compound  symmetry  case  functional  result
orthorhombic Ca4 Cu1 Ga3  Pmm2, #25  -  r2SCAN+rVV10  incompressibility 39 GPa
(110) triclinic Bi4 Sb2 Zn3 surface  P1̄, #2  -  r2SCAN+rVV10  γ_surf 0.43 J m⁻²
tetragonal Cr1 Pt2  P4/mmm, #123  -  r2SCAN  maximum atomic magnetic moment μ_max 3.20 μB; magnetisation μ0M 0.00 T; spin polarization ratio at the Fermi energy (absolute value) 0.00 %; FM stabilisation energy against the most favourable competing order -278 meV per magnetic atom
orthorhombic Al4 Ca1 O8 Pb1  Imm2, #44  -  r2SCAN+rVV10  net magnetic moment μ 0.00 Bohr magnetons per atom
cubic In3 La1  Pm3̄m, #221  no spin  r2SCAN  crystal density 7.41 g/cc; cohesive energy 3.37 eV/atom; density of states at the Fermi energy 0.576 per eV per atom
orthorhombic Se2 Si1  Ibam, #72  -  HSE06+D3  net magnetic moment μ 0.00 Bohr magnetons per atom
monoclinic As2 Ca1 Pd3  C2/m, #12  -  r2SCAN  V/N 18.0 Å^3/atom
(110) orthorhombic B2 Mo2 Os1 surface  Pnnm, #58  -  r2SCAN  electron work function 4.67 eV
(101) orthorhombic Bi1 Cd1 Cl1 S2 surface  Pnma, #62  -  HSE06, as a correction to r2SCAN  EA (HSE06) 4.13 eV; HSE06 ionization potential of the most stable surface 6.91 eV
tetragonal Al4 Cu1 Pd2  P4/mmm, #123  -  r2SCAN+rVV10  shear modulus 54 GPa; modulus of elasticity in tension 143 GPa
tetragonal Ag1 Hg2 In1 Se4  I4̄2m, #121  -  r2SCAN  incompressibility 50 GPa
monoclinic Ge6 Li2 O16 Zn3  P2₁, #4  -  r2SCAN  incompressibility 151 GPa